La$_5$Pb$_3$S in P6$_3$/mcm, neutral sulfur interstitial (S$_{i}$), supercell size: 36 atoms; HSE06; density of states within about 0.4 eV of the Fermi level: 0.458 states/eV per atom
Co$_2$Al$_3$Ga in Pn$\bar{3}$m; r²SCAN; density: 5.072 g/cm³; mean distance to the nearest neighbour: 2.426 Å; lattice constant a: 5.602 Å; mean distance from Al to its 4 nearest neighbours: 2.426 Å; mean distance from Ga to its 4 nearest neighbours: 2.426 Å
Sr$_3$AuSn$_3$ in P$\bar{1}$, neutral tin vacancy (V$_{Sn}$) (next to 2 Sn), supercell size: 28 atoms; r²SCAN; largest shift of a host atom: 0.152 Å
Ni$_4$Cu in C2/m; PBEsol+DMFT; calculated band gap: 0.0 eV
TiNb$_2$Mn$_3$(1 1 0) surface in P4/mmm, 6.4-Å-thick slab; mBEEF (remark: doubtful: it includes the strain energy of another functional's geometry); surface energy: 2.5 J/m2
Nb2CSi in P63/mmc; PET-OMAD-S (machine-learned potential); energy of formation: -0.6 eV/atom
scheelite-type LuVO$_4$(1 0 1) surface, 13.5-Å-thick slab; AM05 (remark: doubtful: it includes the strain energy of another functional's geometry); surface energy: 1.0 J/m2
Fe2SnBiO6 in R3, neutral Fe vacancy (3-fold site), 40-atom cell; r²SCAN (remark: not the ground state); density of states within about 0.4 eV of the Fermi level: 0.273 states/eV per atom; spin polarisation near the Fermi level: -99.98 %; net spin moment of the cell: 34 μB; largest spin moment on one atom: 3.948 μB
Ti$_5$Al$_2$CN$_2$ in R$\bar{3}$m, neutral nitrogen vacancy (V$_{N}$), 40-atom supercell, elemental reference states; r²SCAN; defect formation energy: 4.0 eV
Ti2Ga in Cmcm, (001) surface, 9.1 Å film; LDA (remark: doubtful: it includes the strain energy of another functional's geometry); surface energy: 2.1 J/m2
Sc$_2$InN$_3$(0 1 0) surface in C2/c, 9.6-Å-thick slab; r2SCAN+rVV10; calculated smallest direct gap: 0.782 eV
NiAs-type SnCu in P63/mmc, Pt substituting for Sn, 1 in 16; PBEsol; substitution energy: 0.7 eV
Fe3Co2PtNi6 in P3m1; MACE-MPA-0 (machine-learned potential); shear modulus (Hill average): 78.18 GPa; Young's modulus (Hill average): 205.1 GPa; elastic constant C11: 318.9 GPa; elastic constant C12: 129.3 GPa; elastic constant C13: 103.3 GPa; elastic constant C33: 323.3 GPa
ilmenite CdSnO$_3$ in R$\bar{3}$, substitutional manganese impurity at the tin site (Mn$_{Sn}$), 1 out of 8; mBJ; net spin moment of the cell: 3 μB; largest spin moment on one atom: 2.581 μB
MnNi$_2$ in I4$_1$/amd; r²SCAN; volume: 12 Å³/atom
Ca$_2$GaBi$_4$ in I4/mmm, neutral calcium vacancy (V$_{Ca}$), supercell size: 28 atoms; PBEsol; density of states within about 0.4 eV of the Fermi level: 0.470 states/eV per atom
Bi$_2$S$_3$O$_{12}$ in C2/c, substitutional arsenic impurity at the bismuth site (As$_{Bi}$), 1 out of 4; HSE06 (remark: doubtful: the cell isn't fully relaxed); calculated widest gap near the Fermi level: 5.912 eV; calculated gap between filled and empty levels: 5.912 eV
Heusler DyAu₂In, lutetium-for-dysprosium substitution (Lu_Dy), 1 in every 8 substituted; PBEsol (remark: doubtful: the run may have ended in a false, metastable or unconverged electronic or spin state); substitution energy: 0.3 eV
YbNiAl in P-62m, (10-10) surface, 17.1 Å film; PBEsol; work function: 2.9 eV
ZrSeTe in C2/m, 2D sheet, 2L; r2SCAN+D3(BJ); cleavage energy: 0.4 J/m2
BeCd$_4$Te$_5$ in Imm2; r²SCAN; energy of formation: -0.5 eV/atom
Zr3Ti3NiSb2 in P31m, V substituting for Ti, 1 in 9; LDA; density of states within about 0.4 eV of the Fermi level: 1.039 states/eV per atom
HfZr$_5$Au$_2$N$_2$ in I4/mmm; r²SCAN; volume: 17 Å³/atom
Ba$_5$V$_5$O$_{14}$ in P$\bar{3}$m1, substitutional sulfur impurity at the vanadium site (S$_{V}$) (site 2 of 3), 1 out of 5; LDA; density of states within about 0.4 eV of the Fermi level: 0.274 states/eV per atom; spin polarisation near the Fermi level: 8.88 %; net spin moment of the cell: 2.929 μB; largest spin moment on one atom: 1.658 μB